V₂Ba₂O₇ (No. 12), (110) slab, 12.3 Å slab / vdW-DF3-opt2 / IP 5.8 eV